DFT results

Compound	Space group	System	Method	Result
YSbO4	P21/c, No. 14	temperature: 300	HSE06	c-axis lattice thermal conductivity at 300 K from the Boltzmann transport equation with HSE06 7.29 W/m·K
Sr2Pd4P3	I-4m2, No. 119	-	r²SCAN with the coupling to phonons	Sommerfeld coefficient γ (r2SCAN, SOC-corrected where applicable) 10.13 mJ/(mol K²)
OsSi2 (110) surface	Cmce, No. 64	-	r²SCAN	E_surf 1.68 J/m2
Ca4Nb2O9	P-3c1	-	HSE06	calculated smallest direct gap 5.68 eV; mass per unit volume 4.04 g/cm3; E_compound − E_competing phases -36 meV/atom
TbAl2	Fd-3m, No. 227	-	r²SCAN	E_form -0.59 eV per atom
Ca3NiSn3	C2/m, No. 12	-	LDA	E_form -0.67 eV per atom
Fe4Ni15Ge	P4/mmm, No. 123	-	r²SCAN+DMFT at 600 K with a fixed double counting, paramagnetic, with an assumed rate for phonons	ρ_DMFT(600 K) 106 micro-ohm cm
Zr6OsSb2	P-62m	-	r²SCAN	mass per unit volume 8.27 g/cm3; E_compound − E_competing phases -7 meV/atom; cohesive energy Ec 5.91 eV per atom; density of states at the Fermi energy 0.92 per eV per atom
Sr3Al2As4 (101) surface	C2/c, No. 15	-	r²SCAN+rVV10	E_surf 0.66 J/m2
MgB4 (210) surface	Pnma, No. 62	-	LDA	ionisation energy 4.56 eV
Cr2Mn3Ga	P4/mmm	(001) surface	r²SCAN	electron work function 4.44 eV
LaVN3	P21/c, No. 14	temperature: 900, bands: hse06, carriers: electrons, doping: 19	strained cells' stresses (r²SCAN)	longitudinal modulus used as AMSET input 155 GPa